a-InGaZnO4 (cooling rate 3 K/ps), Ga atom (with a share of the trapped electrons; neighbours O at 1.85, 1.89 and 1.91 Å; nearest metal Ga at 2.57 Å; 1.72 Å from the defect) at an O vacancy (charge 0; the missing O was bonded to 1 In and 2 Ga; nearest metals Ga at 1.5 Å, Ga at 1.7 Å, In at 2.4 Å, In at 3.2 Å and Ga at 3.6 Å) by r2SCAN (remark: not checked against measurements; a learned potential made the glass; with the core hole its sign may differ) -> Ga 1s XPS binding energy shift (initial-state approximation) referenced to the mean of all Ga sites in the defect-free film 0.30 eV, Ga 1s binding energy shift in the initial-state approximation, relative to the same atom without the defect 0.27 eV